Calculated properties

Within DFT-HSE06, a two-dimensional structure of ordered InI0.5Cl0.5 (remark: doubtful: it includes the strain energy of another functional's geometry) is found to have a mixing energy relative to isostructural InI and InCl sheets of 31.63 meV/atom.